Calculated properties

Crystal	Symmetry	Case	Theory	Remark	Calculated band gap Eg [eV]
MoAs	P-6m2	(11-20) surface, 5.0 Å film	rMS-RPBEl	-	0.0
CuMnBiSe3	P21/m	(010) surface, 5.9 Å film	HSE06 hybrid DFT	not the ground state	0.5
trigonal InBaGe(11-20)	No. 156	6.8 Å film	HSE06 hybrid DFT	-	0.0
trigonal CdBeSSe(11-20)	No. 156	17.1 Å film	r2SCAN+rVV10	-	1.8
cubic ZnRhRuTi(110)	No. 216	10.6 Å film	HSE06 hybrid DFT	-	0.0
cubic Ga2Sc6O	No. 225	-	HSE06 hybrid DFT	-	0.0
trigonal NiCo2Fe3(11-20)	No. 156	7.3 Å film	HISS	not the ground state	0.0
monoclinic AgRb2Cl7(010)	No. 12	6.9 Å film	HSE06 hybrid DFT	-	2.0
HfTaC2	P4/nmm	(100) surface, 4.8 Å film	HSE12s	-	0.0
tetragonal Ni4CaGe6	No. 121	-	HSE06 hybrid DFT	-	0.0
rhombohedral Ni6Nb2Ta5(10-11)	No. 166	8.3 Å film	DFT (PBEsol)	-	0.0
tetragonal GaNaO2	No. 122	-	HSE06 hybrid DFT	-	4.5
monoclinic ordered Sc0.2In0.4Al0.2Ga0.2N	No. 8	-	DFT (PBEsol)	-	1.4
Hf6Sb2As	-	(10-10) film, about 13 Å thick (on the ordered crystal's own axes), with Nb for the outermost Hf	r2SCAN meta-GGA	-	0.0
NiGe	P4/nmm	(001) surface, 4.8 Å film	r2SCAN meta-GGA	-	0.0
hexagonal Zn6AgPd2	No. 189	-	HSE06 hybrid DFT	-	0.0
BiTlNaRb	-	(11-20) film, about 11 Å thick (on the ordered crystal's own axes)	HSE06 hybrid DFT	-	1.0
tetragonal Sr3BaSb2O(100)	No. 107	5.0 Å film	HISS	-	1.2
orthorhombic Pb4SrSe5(010)	No. 71	12.2 Å film	HSE06 hybrid DFT	-	1.7
cubic CuNiTe(110)	No. 216	6.1 Å film	DFT-LDA	-	0.0
CoCuSn2	P-6m2	(11-20) surface, 10.0 Å film	HSE12s	-	0.0
orthorhombic Pt5MoTa2	No. 65	-	HSE06 hybrid DFT	-	0.0
tetragonal CoW4Ta5	No. 123	-	DFT (PBEsol)	-	0.0
rhombohedral HfCaO3(10-11)	No. 148	9.1 Å film	DFT (PBEsol)	-	3.7